Computed values

formula & symmetry & case & theory & remark & result \\
\hline
YSc2In3N6 & P4mm & neutral In-on-Y antisite, 48-atom cell, from the pure elements & r²SCAN & - & formation energy 3.9 eV \\
rhombohedral Sc$_4$IrNi$_2$ & #166 & neutral Sc vacancy defect (7-fold site), 28-atom cell, μ$_i$ = μ$_i$(pure element) & HSE & doubtful: it includes the strain energy of another functional's geometry & formation energy 3.4 eV \\
Ca2Zn2In & P4/mbm & Sn substituting for In, 1 in 6 & GGA-PBEsol & doubtful & substitution energy -0.3 eV \\
stillwellite-type PbBPO$_5$ & - & neutral H in an interstitial position, 24-atom cell, μ$_i$ = μ$_i$(pure element) & r2SCAN-L & doubtful: it includes the strain energy of another functional's geometry & formation energy 2.9 eV \\